DFT results

According to HSE06, Si substituting for Al (next to 1 As and 3 P) in In2Al2P3As [P3m1] (1 in 8) has a calculated ε(lowest unoccupied) − ε(highest occupied) of 0.000 eV. At the GGA-PBEsol level, Ga replacing Al (Ga_Al) (next to 2 Al, 4 B and 8 Ru) in Ru₄Al₃B₂ [P4/mmm, tetragonal] (1 in 12) shows a ΔE_sub of 1.21 eV. At the r²SCAN+D3(BJ)-ATM level, IrIn3 [Cmcm] shows a near-Fermi-level density of states (DOS, window half-width ≈ 0.2 eV) of 0.355 states/eV per atom. At the GGA-PBEsol level, MgYAl [P6₃/mmc, hexagonal] shows a near-Fermi-level density of states (DOS, window half-width ≈ 0.2 eV) of 0.332 states/eV per atom.